Simulation summary

Formula	Symmetry	Case	Theory	Shortest interatomic distance from Zn in the bulk crystal (charge state -1) [Å]	Lowdin charge of Zn, bulk defect in charge state -1 [e]
cubic GaP (gallium phosphide)	F-43m	Ga-site Zn at the 30° P-core Shockley partial, Burgers vector 1/6⟨112⟩, line along ⟨110⟩, glide plane (111), core structure: glide set, with its core atoms paired along the line, one defect per 15.4 Å of line	r²SCAN	2.35	1.29